First-principles data

Within DFT-PBEsol, MgZn<sub>2</sub>Se<sub>3</sub> in P-4m2 is found to have a m<sub>e</sub>* of 0.12 m_e. K<sub>3</sub>TaSeTe<sub>3</sub> in R3m was studied in TASK, where its m<sub>e</sub>* equals 1.25 m_e. ordered AuAlS<sub>0.5</sub>Te<sub>0.5</sub>Se in C2 was studied in DFT-PBEsol, where its m<sub>e</sub>* equals 0.27 m_e. Within DFT-HSE06, GaAl<sub>4</sub>N<sub>2</sub>P<sub>3</sub> in I-4m2 is found to have a m<sub>e</sub>* of 0.18 m_e. ordered In<sub>0.2</sub>Al<sub>0.8</sub>Sb<sub>0.8</sub>As<sub>0.2</sub> in R3m was studied in DFT-HSE06, where its m<sub>e</sub>* equals 0.12 m_e. Within DFT (LDA), YGaAl<sub>2</sub>N<sub>4</sub> in P-42m is found to have a m<sub>e</sub>* of 0.24 m_e. KRb3Sr4BiAs3 in #107 was studied in r2SCAN+SOC, where its m<sub>e</sub>* equals 0.23 m_e. GdSbO<sub>4</sub> in P2/c was studied in DFT-PBEsol, where its m<sub>e</sub>* equals 0.40 m_e. Within DFT-r2SCAN, ZnGa<sub>2</sub>STe<sub>3</sub> in P1 is found to have a m<sub>e</sub>* of 0.22 m_e. CaMg<sub>2</sub>As<sub>2</sub>O<sub>8</sub> in P-3 was studied in DFT-HSE06, where its m<sub>e</sub>* equals 0.46 m_e. Cu2SiS3 in Imm2 was studied in DFT-HSE06, where its m<sub>e</sub>* equals 0.41 m_e. MgAg<sub>2</sub>SiS<sub>4</sub> in I-42m was studied in DFT (LDA), where its m<sub>e</sub>* equals 0.22 m_e. NaLiZrF<sub>6</sub> in P312 was studied in DFT-r2SCAN (remark: doubtful), where its m<sub>e</sub>* equals 6.42 m_e. Within DFT-r2SCAN, Rb<sub>2</sub>PoBr<sub>6</sub> in I4/m is found to have a m<sub>e</sub>* of 0.60 m_e. Within DFT-PBEsol, CsH<sub>2</sub>I in Pmmn is found to have a m<sub>e</sub>* of 1.12 m_e. NaSr<sub>2</sub>InBr<sub>6</sub> in R3 was studied in r2SCAN+D3(BJ)-ATM, where its m<sub>e</sub>* equals 0.93 m_e. BeCd<sub>4</sub>S<sub>5</sub> in I-4 was studied in r2SCAN+D4, where its m<sub>e</sub>* equals 0.19 m_e. LuHTeSe in Pm was studied in vdW-DF-cx, where its m<sub>e</sub>* equals 0.51 m_e. Within DFT-PBEsol, Li<sub>2</sub>LaGaO<sub>4</sub> in I-42m is found to have a m<sub>e</sub>* of 0.52 m_e. Rb<sub>2</sub>ZnSe<sub>2</sub> in Ibam was studied in DFT-PBEsol, where its m<sub>e</sub>* equals 0.22 m_e. AgH2N in P-421m was studied in HSE06+D3(BJ), where its m<sub>e</sub>* equals 0.29 m_e. Within DFT-PBEsol, Lu2C3N6 in C2/m is found to have a m<sub>e</sub>* of 0.76 m_e. BaAgAuSiSe4 in C2 was studied in DFT-HSE06, where its m<sub>e</sub>* equals 0.25 m_e. Zn<sub>2</sub>Ga<sub>2</sub>O<sub>5</sub> in R3m was studied in DFT (LDA), where its m<sub>e</sub>* equals 0.19 m_e. AgBiF<sub>4</sub> in P4/mmm was studied in PBEsol+D3(BJ), where its m<sub>e</sub>* equals 0.46 m_e. K<sub>2</sub>ZrH<sub>6</sub> in P-62m was studied in DFT (LDA), where its m<sub>e</sub>* equals 1.54 m_e. BaMg3Te4 in P63/mmc was studied in DFT-PBEsol, where its m<sub>e</sub>* equals 0.31 m_e. Mg<sub>4</sub>Zn<sub>2</sub>S<sub>3</sub>Se<sub>3</sub> in P3m1 was studied in DFT-PBEsol, where its m<sub>e</sub>* equals 0.18 m_e. Within DFT-r2SCAN, InBAl<sub>3</sub>N<sub>5</sub> in R3m is found to have a m<sub>e</sub>* of 0.36 m_e. ordered CoPSe<sub>0.5</sub>S<sub>0.5</sub> in P2<sub>1</sub> was studied in DFT-r2SCAN (remark: doubtful: two programs disagree under PBEsol), where its m<sub>e</sub>* equals 3.44 m_e. Within DFT-r2SCAN, Ca5SSe4 in Immm (remark: doubtful) is found to have a m<sub>e</sub>* of 0.41 m_e. CsRb2LuI6 in R3 was studied in DFT-r2SCAN (remark: doubtful), where its m<sub>e</sub>* equals 2.13 m_e.